Cd4SSe2Te (I-42m)
functional: SCAN+rVV10
atomic volume: 28.9 Å3/atom

C4H8N10O8 (P-1), at 6 GPa
functional: HSE06+D3(BJ)
remark: doubtful
electron band mass: 3.44 m_0

Ni5GaSe2 (I4/mmm), -1% biaxial strain in the (001) plane
functional: rVV10
atomic volume: 15.0 Å3/atom

Fe3SiO (Cmcm)
functional: r²SCAN
heat of formation: -0.40 eV/atom

Mg2Hf2Ti (I4/mmm)
functional: PET-OMat-S (machine-learned potential)
C44: 56.78 GPa
isotropic Poisson ratio (VRH): 0.262
longitudinal sound velocity vl (polycrystalline): 4.000 km s⁻¹
vt (polycrystal): 2.272 km s⁻¹
θD^el: 271.5 K

Sc3Au2Ga (P4/mmm)
functional: GGA-PBEsol
atomic volume: 18.7 Å3/atom

Co8ZnInAl6 (Fmmm)
functional: optPBE-vdW
remark: doubtful: it includes the strain energy of another functional's geometry
heat of formation: -0.40 eV/atom

CoAgAl2 (Fm-3m), at 5 GPa
functional: GGA-PBEsol
average DOS within approximately ±0.2 eV of the Fermi level: 0.548 states/eV per atom
average Fermi velocity: 5.438 10⁵ m/s